{"formula": "BiCsMn", "sg": "P4/nmm", "xc": "r2SCAN+rVV10", "magnetic moment [μB/atom]": 0.0}